crystal & space group & case & theory & remark & strain along the (001) plane normal [%] \\
\hline
AgAlSe2 & P-4m2, tetragonal & -1.5% biaxial strain parallel to (001) & HSE06 & - & 1.708 \\
Ba2WCuO6 & I4/mmm, tetragonal & -1% biaxial strain parallel to (001) & r2SCAN & - & 1.312 \\
Hf2FePtSb2 & I-42d & +2.4% biaxial strain in the (001) plane & HSE06 & - & -1.629 \\
Ti3RuCoCu & I4/mmm, tetragonal & +0.75% biaxial strain parallel to (001) & r2SCAN & - & -0.873 \\
FeCo2PtN & P4/mmm, tetragonal & -1% biaxial strain parallel to (001) & PBEsol & - & 0.750 \\
La2InO2 & I4/mmm, tetragonal & -1.6% biaxial strain parallel to (001) & r2SCAN & - & 1.546 \\
Hf4NbC4 & I4/m & -2% biaxial strain in the (001) plane & r2SCAN & - & 1.434 \\
MoPt3Cu2 & P4/mmm, tetragonal & -1% biaxial strain parallel to (001) & r2SCAN & - & 1.304 \\
Mn3CoNi4 & P4/mmm, tetragonal & +1.5% biaxial strain parallel to (001) & PBEsol & - & -1.315 \\
Ni5GaSe2 & I4/mmm, tetragonal & -2% biaxial strain parallel to (001) & r²SCAN+rVV10 & - & 2.046 \\
Eu4Sb2O & I4/mmm, tetragonal & +1.6% biaxial strain parallel to (001) & PBEsol & - & -0.897 \\
MnFe2PtNi2 & P4mm, tetragonal & +1% biaxial strain parallel to (001) & PBEsol & doubtful & -1.086 \\
ordered SrZn2Ge0.5Si1.5 & P-4m2, tetragonal & +1% biaxial strain parallel to (001) & r2SCAN & - & -0.547 \\
Mn5Fe2Ni7 & P4/mmm, tetragonal & +2.4% biaxial strain parallel to (001) & PBEsol & - & -2.414 \\
BaAl4 & I4/mmm, tetragonal & +1.5% biaxial strain parallel to (001) & r2SCAN & - & -0.864 \\
Zr3Ru2Pt & P4/mmm, tetragonal & +2% biaxial strain parallel to (001) & r2SCAN & - & -2.761 \\